## CaIrB [P-6m2, No. 187]
LDA (VWN) results
mean density of states in a window of roughly ±0.2 eV centred on E<sub>F</sub>: 0.343 states/eV per atom
average v<sub>F</sub>: 5.437 10⁵ m/s